[r2SCAN] Re₂WRb₄O₁₂ in I-42d, No. 122: net moment = 0.00 μB per atom
[r2SCAN] InMg₂B₃ in C2/m, No. 12: net moment = 0.00 μB per atom
[r2SCAN] Al₅Mo in R-3c, No. 167: net moment = 0.00 μB per atom
[r2SCAN+rVV10] InScZn₂S₄ in R-3m, No. 166: net moment = 0.00 μB per atom
[r2SCAN] Th₄Si₃Te₂ in R-3m, No. 166: net moment = 0.00 μB per atom
[r2SCAN] RbZnAlP2 in P3m1: net moment = 0.00 μB per atom
[r2SCAN] ScBeF₅ in I-4, No. 82: net moment = 0.00 μB per atom
[r2SCAN+rVV10] AcTeSe in P4bm, No. 100: net moment = 0.00 μB per atom
[r2SCAN] YTeCl in Pmmn, No. 59: net moment = 0.00 μB per atom
[r2SCAN+rVV10] AsI₆P in R3, No. 146: net moment = 0.00 μB per atom
[r2SCAN+rVV10] PdTl2Po2 in Pbam: net moment = 0.00 μB per atom
[r2SCAN+rVV10] ReNa₃O₂N₂ in Fmm2, No. 42: net moment = 0.00 μB per atom
[r2SCAN] BaCu2Se2 in I4/mmm: net moment = 0.00 μB per atom
[r2SCAN+rVV10] Rb₂CsOBr in P4/mmm, No. 123: net moment = 0.00 μB per atom
[r2SCAN+rVV10] CdBaAsI in P-3m1, No. 164: net moment = 0.00 μB per atom
[r2SCAN] LiTiN3 in C2/m: net moment = 0.00 μB per atom
[optB86b-vdW] orthorhombic tin selenide in Pnma, No. 62: net moment = 0.00 μB per atom
[PBEsol] ThAlSi in P-6m2: net moment = 0.00 μB per atom
[r2SCAN] ordered LuSe₀.₇₅S₀.₂₅ in Pm-3m, No. 221: net moment = 0.00 μB per atom
[r2SCAN+D3] lithium amide in I-4, No. 82: net moment = 0.00 μB per atom
[r2SCAN] silicane (SiH): net moment = 0.00 μB per atom
[r2SCAN+rVV10] lithium hexafluoroaluminate in R-3m, No. 166: net moment = 0.00 μB per atom
[r2SCAN+rVV10] AuPH2 in P41: net moment = 0.00 μB per atom
[r2SCAN] MoTiBa₂O₆ in Fm-3m, No. 225: net moment = 0.00 μB per atom